DFT results

| compound | symmetry | case | functional | result | experiment |
|---|---|---|---|---|---|
| tetragonal MgCdGe2As4 | I-4 | V(Cd)^0 center | r2SCAN+rVV10 | vacancy-induced Δμ_tot 0.00 μB | - |
| K4CdAs2 | R-3m | (10-11) surface | r2SCAN+rVV10 | surface energy σ 0.26 J/m² | - |
| rutile MgF2 | P42/mnm | - | r2SCAN+rVV10 | density ρ 3.21 g/cm^3; cohesive energy (E_coh) 5.07 eV atom⁻¹ | density 3.15 g/cm³ (sellaite, given as specific gravity), cohesive energy 4.91 eV per atom (heats of formation) |
| orthorhombic HgInAlO4 | Imma | - | HSE06 | computed smallest direct band-gap energy E_g,dir 2.08 eV | - |